Calculations on Zn$_2$Ag$_4$Y$_3$ (space group C2/m) with r2SCAN meta-GGA yield a mean Bader basin volume (Y) of 16.6 Å³, a mean Bader basin volume (Ag) of 25.3 Å³ and a mean Bader basin volume (Zn) of 19.8 Å³.